Simulation summary

We ran detailed balance with unit sticking on rev-vdW-DF2 on Al(dmap)(CH3)2 adsorbed on Al/Ni-terminated NiAl(110) (dmap: 1-dimethylamino-2-propoxide) (remark: this method missed its lab check on binding energies) and found that its lg(k_des/s⁻¹) at T = 200 °C is 3.8, its lg(k_des/s⁻¹) at T = 300 °C is 6.3 and its lg(k_des/s⁻¹) at T = 400 °C is 8.0.

We ran detailed balance with unit sticking on RPBE//rev-vdW-DF2 on NO adsorbed on Ni/Si-terminated NiSi(010) (axes b < a < c) (remark: the same calculation in rev-vdW-DF2 missed its lab check on binding energies) and found that its lg(k_des/s⁻¹) at T = 200 °C is -1.7, its lg(k_des/s⁻¹) at T = 300 °C is 1.6 and its lg(k_des/s⁻¹) at T = 400 °C is 3.9.

When C6H6 adsorbed on Si-terminated TiSi(210) (axes b < c < a) is calculated with detailed balance with unit sticking on optB88-vdW//rev-vdW-DF2 (remark: the same calculation in rev-vdW-DF2 missed its lab check on binding energies), the lg(k_des/s⁻¹) at T = 200 °C is 8.2, the lg(k_des/s⁻¹) at T = 300 °C is 9.4 and the lg(k_des/s⁻¹) at T = 400 °C is 10.1.

We ran detailed balance with unit sticking on r²SCAN+rVV10//rev-vdW-DF2 on adsorbed [Ir(acac)3] on the (111) surface of iridium (acac: acetylacetonate) (remark: the same calculation in rev-vdW-DF2 missed its lab check on binding energies) and found that its lg(k_des/s⁻¹) at T = 200 °C is -10.1, its lg(k_des/s⁻¹) at T = 300 °C is -4.4 and its lg(k_des/s⁻¹) at T = 400 °C is -0.4.